formula; case; functional; remark; result
a-InGaZnO4 at a low density of 5.53 g/cm³; "O atom (neighbours Ga at 1.98 Å (which has 4 O), Zn at 2.01 Å (4 O), In at 2.09 Å (5 O), Zn at 2.22 Å (5 O); 2.31 Å from the defect) at an O vacancy holding one H (charge -1; as H on metal; the missing O was bonded to 2 In and 1 Ga; nearest metals In at 1.4 Å, In at 2.1 Å, Ga at 2.7 Å, Ga at 3.2 Å and Zn at 3.2 Å)"; LAK ΔSCF on r²SCAN geometries; "not checked against measurements; a learned potential made the glass; it may ionize in a larger cell; metals trap two of the electrons, and in HSE06 such forms are almost never as stable as charge +1; without the cell's charged background, about 0.2 eV higher per unit of positive charge"; oxygen 1s core-level binding energy minus its mean value in the film without defects -0.62 eV
In-Ga-O in the amorphous phase (In:Ga at. ratio 3:1); "O atom (of a hydroxyl; neighbours In at 2.19 Å (which has 6 O), In at 2.29 Å (6 O), In at 2.33 Å (6 O); H at 0.992 Å; 0.99 Å from the defect) at interstitial H (charge +1; as a hydroxyl; nearest metals In at 2.7 Å, In at 2.8 Å, In at 2.8 Å, In at 3.0 Å and In at 3.0 Å)"; LAK ΔSCF on r²SCAN geometries; "a learned potential made the glass; includes a lasting rearrangement of the glass; without the cell's charged background, about 0.2 eV higher per unit of positive charge"; oxygen 1s core-level binding energy minus its mean value in the film without defects 1.13 eV
Ga-Zn-O in the amorphous phase (Ga:Zn at. ratio 5:1); "O atom (of a hydroxyl; neighbours Ga at 1.89 Å (which has 5 O), Ga at 1.94 Å (3 O); H at 0.970 Å; 0.97 Å from the defect) at interstitial H (charge -1; as a hydroxyl; nearest metals Ga at 2.4 Å, Ga at 2.4 Å, Zn at 2.9 Å, Ga at 2.9 Å and Ga at 3.3 Å)"; HSE06 ΔSCF on r²SCAN geometries; "a learned potential made the glass; metals trap two of the electrons, and in HSE06 such forms are almost never as stable as charge +1; without the cell's charged background, about 0.2 eV higher per unit of positive charge"; oxygen 1s core-level binding energy minus its mean value in the film without defects 1.68 eV
a-InGaZnO (In:Ga:Zn = 1:2:1); O atom (neighbours Ga at 1.80 Å (which has 4 O), Ga at 1.87 Å (4 O), Ga at 1.91 Å (5 O)), quenched sample no. 1, free of defects; HSE06 ΔSCF on r²SCAN geometries; "not checked against measurements; a learned potential made the glass"; oxygen 1s core-level binding energy minus its mean value in the film without defects 0.96 eV
a-HfO2 on a-SiO2; "O atom (bonded to 1 H at 0.98 Å and 2 Si at 1.77 to 1.78 Å; bonded to the added H; 5.8 Å into the amorphous SiO2 from the interface) at interstitial H (charge +1; 5.7 Å into the amorphous SiO2 from the interface) in a stack"; HSE06 ΔSCF; "atoms' shifts narrowly missed their lab check; one small model of the interface; includes this model's interface dipole"; oxygen 1s binding energy minus its average over the interior of the amorphous HfO2 lacking the defect 5.38 eV
a-InGaZnO (In:Ga:Zn = 1:3:2); "O atom (of those within 4 Å) whose 1s level changes most at an O vacancy holding one H (charge -1; with two electrons trapped on metals)"; LAK ΔSCF on r²SCAN geometries; "not checked against measurements; a learned potential made the glass; without the cell's charged background, about 0.2 eV higher per unit of positive charge; some sites may ionize in a larger cell; some sites aren't minima in HSE06; some sites include a lasting rearrangement of the glass; most sites are probably less stable than at charge +1"; "average O 1s binding energy shift of 17 sites with respect to the O average in the defect-free film -0.32 eV; lowest of 17 site-resolved oxygen 1s binding-energy shifts, with the oxygen mean in the defect-free film taken as zero -1.19 eV; shift in O 1s core-electron binding energy (ΔCEBE) from the O average of the film without defects, maximum of 17 sites 0.41 eV"
α-cristobalite SiO2(101) with 4.9 single silanols per nm²; "O atom (in C4H9AlO; bonded to C and Al; accepting an H bond from O) of the adsorbed product of the step O-AlMe(OiPr)* + H → O-AlMe(OCMe2)* + H2 (earlier: AlMe2(OiPr) monomer binds at O-H and loses Me as CH4), coverage 0.61 per nm²"; PBEsol ΔSCF on r²SCAN+rVV10 geometries; "not checked against measurements; the product may have lower forms"; O 1s binding energy shift relative to O bonded to C and Al in gas-phase AlMe2(OiPr) 0.27 eV
HfO2 on Si(110) with an interfacial SiO2 layer; "O atom (bonded to 2 Si at 1.61 to 1.67 Å with an angle of 141°; 3.3 Å from the defect's centre; 0.6 Å into the amorphous SiO2 from the Si/SiO2 interface at the channel's lower face) at a Si dangling bond (backed by three Si, a centre of the Pb family) (charge -1; 0.6 Å into the Si from the Si/SiO2 interface at the channel's lower face) in a stack"; HSE06 ΔSCF; "atoms' shifts narrowly missed their lab check; one small model of the interface"; ΔBE (O 1s, same atom, with defect minus without) -0.48 eV